First-principles data

compound	space group	case	functional	remark	result
Y2Ni2Sn	#71	-	DFT-PBEsol	-	shear modulus of elasticity 35 GPa; Young's modulus E 93 GPa
ErCo2Si2	I4/mmm	-	DFT-r2SCAN	-	formation enthalpy -0.78 eV/atom
Mn2O(BO3)	P21/c	-	r²SCAN+U	-	formation enthalpy -2.31 eV/atom
Hf3PSe3	#214	-	r²SCAN+rVV10	-	formation enthalpy -1.50 eV/atom
Nb5Bi	#65	-	DFT-r2SCAN	-	total magnetic moment per atom 0.00 Bohr magnetons per atom
Mg3Ti2O7	Cmc21	-	DFT-r2SCAN	-	formation enthalpy -3.12 eV/atom
Zn2Sn3O8	P4332	-	r²SCAN, without spin-orbit coupling, over all directions	-	effective mass of electrons 0.26 m0
Sc4RhZn	#216	-	DFT-r2SCAN	-	cell volume per atom 20.1 Å^3/atom
KNa2ErI6	#5	-	r²SCAN+rVV10	4f moments left out	total magnetic moment per atom 0.00 Bohr magnetons per atom
Ba2WO5	#62	-	perturbation theory (r²SCAN)	-	electronic dielectric constant supplied to AMSET 4.2
Ag2GaBSe4	I-4	-	strained cells' stresses (r²SCAN)	-	longitudinal modulus used as AMSET input 86 GPa
TmHgO	#129	(1 0 3) surface plane	DFT-r2SCAN	-	surface energy 0.88 J m⁻²
Na2TiNbSi2O8(PO4)	#9	-	PBE0	-	electronic dielectric constant 3.09; min ω_opt(Γ) 64 cm⁻¹; highest Γ-point phonon frequency including LO–TO splitting 1243 cm⁻¹
ScCrOS2	#62	-	DFT-r2SCAN	-	bulk modulus B 83 GPa
Ti3SiN2	P63/mmc	-	DFT-r2SCAN	-	total magnetic moment per atom 0.00 Bohr magnetons per atom
BaGe2O5	#64	-	DFT-HSE06	-	calculated direct gap E_g^dir 3.96 eV; calculated band gap with SOC 3.96 eV; ρ_calc 6.12 g/cm3; decomposition energy (negative if stable) 59 meV per atom